{"formula": "AlPO4 with ATO topology at 360 K and 8 bar", "case": "undiluted CF4 feed", "xc": "r2SCAN-D4", "Q_ads [kJ mol⁻¹]": 33.4}
{"formula": "MFS polymorph of SiO2 at a temperature of 375 K and a pressure of 8 bar", "case": "undiluted Cl2 feed", "xc": "r2SCAN-D4", "Q_ads [kJ mol⁻¹]": 34.3}